DFT results

Crystal, Space group, Case, Functional, Minimum Te–As interatomic distance in charge state 0 [angstrom], "Te off-site displacement, q = 0 [angstrom]"
As2Se3 (arsenic(III) selenide), #12, "Te substitutional on Se (Te_Se), 4i Wyckoff site, 3 As neighbours, mean distance 2.62 Å", DD-RSH-CAM, 2.69, 0.22